When the (Ga_Si–V_Si) defect complex in diamond cubic elemental silicon (charge -1, spin 1, about C3v symmetry, nucleus: Si with 4 Si at 2.36 to 2.37 Å, 3.97 Å from the atom with the most spin, mean of 6 alike) is calculated with PBEsol on HSE06 geometries (remark: the isotropic part lacks core polarization), the Fermi-contact hyperfine coupling a for silicon-29 is -9.48 MHz and the A_dip(²⁹Si) (A∥ = A_iso + 2A_dip) is -1.81 MHz.